1. Al<sub>12</sub>GeP<sub>7</sub>As<sub>2</sub>Sb<sub>2</sub> (P1), near pair: r²SCAN shortest distance between the two Ge atoms 3.247 Å